First-principles data

NdZn<sub>2</sub>Si<sub>2</sub> (I4/mmm), at 8 GPa / r2SCAN / N(E) within ~0.2 eV of E<sub>F</sub>: 0.725 states/eV per atom / electron spin polarization in an energy window around E<sub>F</sub>: 48.84 % / maximum atom-resolved spin moment: 2.916 μB
CoFe (R-3m) / PBEsol / N(E) within ~0.2 eV of E<sub>F</sub>: 1.261 states/eV per atom / avg. Fermi velocity v<sub>F</sub>: 2.720 10⁵ m/s / electron spin polarization in an energy window around E<sub>F</sub>: -35.13 % / maximum atom-resolved spin moment: 2.364 μB; vs measured: CoFe (Pm-3m): ordered moment 2.9 μB (for Fe, ordered alloy, neutron diffraction and magnetometer)
Hf<sub>2</sub>ZrTi<sub>2</sub>N<sub>5</sub> (Cm), -2.4% biaxial strain in the (010) plane / rev-vdW-DF2 / N(E) within ~0.2 eV of E<sub>F</sub>: 0.382 states/eV per atom
Hf2GeSiTe2 (P-4m2) / PBEsol (remark: doubtful) / N(E) within ~0.2 eV of E<sub>F</sub>: 0.108 states/eV per atom
hcp Ag (P63/mmc), +0.75% biaxial strain in the (0001) plane / PBE / N(E) within ~0.2 eV of E<sub>F</sub>: 0.294 states/eV per atom / avg. Fermi velocity v<sub>F</sub>: 13.13 10⁵ m/s / strain energy E<sub>s</sub>: 0.894 meV/atom / direction-averaged in-plane stress σ<sub>ip</sub> (positive for tension): 1.152 GPa
Co<sub>2</sub>NCl (P3m1) / rSCAN / N(E) within ~0.2 eV of E<sub>F</sub>: 0.652 states/eV per atom / avg. Fermi velocity v<sub>F</sub>: 2.464 10⁵ m/s / electron spin polarization in an energy window around E<sub>F</sub>: 1.47 % / maximum atom-resolved spin moment: 1.881 μB
In<sub>2</sub>Mn<sub>2</sub>N<sub>3</sub>Cl<sub>3</sub> (P-6m2), on the lattice of Y2Mn2N3Cl3 / r2SCAN / N(E) within ~0.2 eV of E<sub>F</sub>: 0.149 states/eV per atom / electron spin polarization in an energy window around E<sub>F</sub>: 8.23 % / maximum atom-resolved spin moment: 3.942 μB
NiCu (C2/m), +1.2% uniaxial strain along [010] / LDA (remark: doubtful) / N(E) within ~0.2 eV of E<sub>F</sub>: 1.033 states/eV per atom
TaSnTe<sub>4</sub> (P-6m2), +3% shear strain between [11-20] and [0001] / rev-vdW-DF2 / N(E) within ~0.2 eV of E<sub>F</sub>: 0.837 states/eV per atom / strain energy E<sub>s</sub>: 0.152 meV/atom / stress in shear: 0.060 GPa
Pb<sub>2</sub>CGe (R3m) / PBEsol / N(E) within ~0.2 eV of E<sub>F</sub>: 0.405 states/eV per atom / avg. Fermi velocity v<sub>F</sub>: 8.665 10⁵ m/s
Hf<sub>2</sub>CS (P6<sub>3</sub>/mmc), on the lattice of Ti2CS / PBEsol / N(E) within ~0.2 eV of E<sub>F</sub>: 0.133 states/eV per atom
NiAuMg<sub>2</sub> (P4/mmm) / PBE / N(E) within ~0.2 eV of E<sub>F</sub>: 0.456 states/eV per atom / avg. Fermi velocity v<sub>F</sub>: 6.741 10⁵ m/s
MoReS<sub>4</sub> (P-6m2) / PBE / N(E) within ~0.2 eV of E<sub>F</sub>: 0.528 states/eV per atom / electron spin polarization in an energy window around E<sub>F</sub>: 20.15 % / maximum atom-resolved spin moment: 0.417 μB
HfSi<sub>4</sub>CGe<sub>4</sub> (R3m) / PBEsol / N(E) within ~0.2 eV of E<sub>F</sub>: 0.498 states/eV per atom
In3GaSe4 (Cmmm) / r2SCAN+rVV10 / N(E) within ~0.2 eV of E<sub>F</sub>: 0.360 states/eV per atom
In<sub>3</sub>AuSn (Cm), +2.4% biaxial strain in the (001) plane, other dimensions held / PBEsol / N(E) within ~0.2 eV of E<sub>F</sub>: 0.397 states/eV per atom / direction-averaged in-plane stress σ<sub>ip</sub> (positive for tension): 2.843 GPa
WC-type tantalum arsenide, +1.5% biaxial strain in the (0001) plane / PBE / N(E) within ~0.2 eV of E<sub>F</sub>: 0.164 states/eV per atom / avg. Fermi velocity v<sub>F</sub>: 3.719 10⁵ m/s / strain energy E<sub>s</sub>: 5.491 meV/atom / direction-averaged in-plane stress σ<sub>ip</sub> (positive for tension): 3.351 GPa
CoMoS<sub>2</sub>Se<sub>2</sub>, two-dimensional structure, +3% uniaxial strain in its plane, at right angles to a shortest lattice vector, other dimensions held / PBE / N(E) within ~0.2 eV of E<sub>F</sub>: 0.525 states/eV per atom / electron spin polarization in an energy window around E<sub>F</sub>: 63.83 % / maximum atom-resolved spin moment: 0.791 μB / strain energy E<sub>s</sub>: 5.943 meV/atom / uniaxial stress (tension positive): 2.102 N/m
In<sub>5</sub>N<sub>2</sub>As<sub>3</sub> (R3m), +1.6% uniaxial strain along [0001] / PBEsol / N(E) within ~0.2 eV of E<sub>F</sub>: 0.164 states/eV per atom / strain energy E<sub>s</sub>: 2.017 meV/atom / uniaxial normal stress (compression negative): 1.698 GPa
In2AlAsBi2 (P3m1), at 2 GPa / r2SCAN / N(E) within ~0.2 eV of E<sub>F</sub>: 0.043 states/eV per atom
Zr<sub>4</sub>Mo<sub>2</sub>BN (P-3m1) / PBEsol / N(E) within ~0.2 eV of E<sub>F</sub>: 0.870 states/eV per atom
Ga<sub>4</sub>S<sub>3</sub>Te<sub>3</sub> (C2/m), on the lattice of As4S3Te3 / LDA / N(E) within ~0.2 eV of E<sub>F</sub>: 0.257 states/eV per atom
Fe5Ni (Cmmm), +1% uniaxial strain along [100], other dimensions held / PBEsol / N(E) within ~0.2 eV of E<sub>F</sub>: 1.051 states/eV per atom / electron spin polarization in an energy window around E<sub>F</sub>: 13.53 % / maximum atom-resolved spin moment: 2.366 μB / strain energy E<sub>s</sub>: 1.025 meV/atom / uniaxial normal stress (compression negative): 2.582 GPa
TiNiGe2Si2 (C2), at 20 GPa / PBE / N(E) within ~0.2 eV of E<sub>F</sub>: 0.536 states/eV per atom
hcp Rh (P63/mmc) / r2SCAN (remark: doubtful) / N(E) within ~0.2 eV of E<sub>F</sub>: 1.598 states/eV per atom
TbRhSi3 (I4mm), +0.75% biaxial strain in the (001) plane / PBE / N(E) within ~0.2 eV of E<sub>F</sub>: 1.072 states/eV per atom / electron spin polarization in an energy window around E<sub>F</sub>: -72.13 % / maximum atom-resolved spin moment: 5.678 μB / strain energy E<sub>s</sub>: 1.001 meV/atom / direction-averaged in-plane stress σ<sub>ip</sub> (positive for tension): 1.342 GPa
TiCrSe<sub>2</sub> (P-3m1), on the lattice of TiMoSe2 / PBE / N(E) within ~0.2 eV of E<sub>F</sub>: 0.884 states/eV per atom / avg. Fermi velocity v<sub>F</sub>: 2.508 10⁵ m/s / electron spin polarization in an energy window around E<sub>F</sub>: -10.60 % / maximum atom-resolved spin moment: 2.947 μB
CuGaO<sub>2</sub> (copper gallium oxide) (P3m1) / PBE / N(E) within ~0.2 eV of E<sub>F</sub>: 0.410 states/eV per atom / avg. Fermi velocity v<sub>F</sub>: 1.450 10⁵ m/s / electron spin polarization in an energy window around E<sub>F</sub>: -26.36 % / maximum atom-resolved spin moment: 0.142 μB
Sr<sub>2</sub>CdGeO<sub>5</sub> (Pmm2), on the lattice of Ba2CdGeO5 / PBE / N(E) within ~0.2 eV of E<sub>F</sub>: 0.144 states/eV per atom
PbCdSeTe (R3m), on the lattice of HgCdSeTe / LDA / N(E) within ~0.2 eV of E<sub>F</sub>: 0.103 states/eV per atom
Fe<sub>4</sub>N (tetrairon nitride) (P-43m) / LDA / N(E) within ~0.2 eV of E<sub>F</sub>: 1.443 states/eV per atom / electron spin polarization in an energy window around E<sub>F</sub>: -39.80 % / maximum atom-resolved spin moment: 1.646 μB; vs measured: Fe4N (E2_1 cubic, Pm-3m): ordered moment 2.01 μB (for Fe, 3c site)
fcc copper / PBEsol / N(E) within ~0.2 eV of E<sub>F</sub>: 0.296 states/eV per atom / avg. Fermi velocity v<sub>F</sub>: 10.98 10⁵ m/s / Hill shear modulus: 58.59 GPa / Young's modulus (Voigt–Reuss–Hill average): 157.1 GPa / elastic stiffness constant C<sub>11</sub>: 204.3 GPa / elastic stiffness constant C<sub>12</sub>: 144.4 GPa; vs measured: shear modulus 45.5 GPa (polycrystal, 293 K), Young's modulus 123 GPa (approximate value), C11 166.1 GPa (single crystal), C12 122.1 GPa (single crystal, 298 K)